Calculations on the perovskite polymorph of TbScO3 (stress-free, space group Pnma) with r2SCAN+rVV10 (remark: not checked against measurements) yield a mean bond length of Tb of 2.338 Å, a shortest bond of Tb of 2.228 Å, an effective coordination number of Tb of 5.9, a largest displacement of Tb from its ideal site of 0.37 Å, a mean bond length of Sc of 2.093 Å and a shortest bond of Sc of 2.075 Å.